Calculated properties

Within DFT-PBEsol, monoclinic RbKZnSn in P21/m ((001) in-plane biaxial strain of +3.6%, no out-of-plane cell relaxation) (remark: without LO-TO splitting) is found to have a top zone-centre optical mode of 225 1/cm.

trigonal Sn3Se4Te2 in P-3m1 (+1.6% uniaxial deformation along [11-20]) was studied in DFT (LDA) (remark: doubtful: it relaxed to a cell whose proportions differ from the given one's by over 8%; without LO-TO splitting), where its top zone-centre optical mode equals 219 1/cm.

Within DFT-PBEsol, orthorhombic TaAlPt3 in Cmcm (in the unit cell of TaAlRu3) (remark: without LO-TO splitting) is found to have a top zone-centre optical mode of 346 1/cm.

Within DFT-PBEsol, tetragonal ScZrSi2Bi2 in P4mm (remark: without LO-TO splitting) is found to have a top zone-centre optical mode of 310 1/cm.